Simulation summary

| Compound | System | Theory | Remark | C_Q (e²qQ/h) of ¹⁷O [MHz] | η_Q |
|---|---|---|---|---|---|
| amorphous InGaZnO4 (a-InGaZnO4) | O atom (bonded to 3 In and 1 Zn; 2.70 Å from the defect) at an O vacancy (charge +2; the missing O was bonded to 3 In and 1 Zn; nearest metals In at 2.2 Å, In at 2.4 Å, Zn at 2.5 Å, In at 2.5 Å and Zn at 3.1 Å) | DFT-r2SCAN | such values missed their lab check; a learned potential made the glass | -0.65 | 0.89 |